Calculated properties

GGA-PBEsol predicts that stishovite (silica) [P4₂/mnm] (remark: doubtful) has a total-energy difference E − E_P43212 of 43.17 meV per atom.